Computed values

At the PBEsol on rescaled r2SCAN geometries level, B hopping between interstitial positions in orthorhombic Ni2Si (Pnma, orthorhombic) (remark: not checked against measurements; reaching this path from the most stable site may cost more) shows a diffusion barrier along [010] without ZPE correction of 0.56 eV and an activation energy for migration parallel to [010] including r2SCAN zero-point energy of 0.53 eV.
At the r2SCAN meta-GGA level, Ar hopping between interstitial positions in orthorhombic MoN (Pnma, orthorhombic) (at the energy minimum Ar displaces one N atom and sits on its lattice site) (remark: not checked against measurements; the small cell strains the interstitial, raising its energy; the barrier along one axis is at rougher settings; one hop wasn't confirmed by a DFT saddle, so a barrier may be higher) shows a diffusion barrier along [010] without ZPE correction of 2.21 eV and an energy barrier to diffusion along [010] with zero-point correction of 2.21 eV.
At the r2SCAN+rVV10 on rescaled r2SCAN geometries level, Cl hopping between interstitial positions in orthorhombic RhSi (Pnma, orthorhombic) (at the energy minimum Cl displaces one Si atom and sits on its lattice site) (remark: not checked against measurements; the small cell strains the saddle, raising its energy; one hop wasn't confirmed by a DFT saddle, so a barrier may be higher) shows a diffusion barrier along [010] without ZPE correction of 1.22 eV and an activation energy for migration parallel to [010] including r2SCAN zero-point energy of 1.21 eV.
At the r2SCAN+rVV10 on rescaled r2SCAN geometries level, F hopping between interstitial positions in orthorhombic IrSi (Pnma, orthorhombic) (at the energy minimum F displaces one Si atom and sits on its lattice site) (remark: not checked against measurements; the barrier along one axis is at rougher settings; one hop wasn't confirmed by a DFT saddle, so a barrier may be higher) shows a diffusion barrier along [010] without ZPE correction of 0.47 eV and an activation energy for migration parallel to [010] including r2SCAN zero-point energy of 0.45 eV.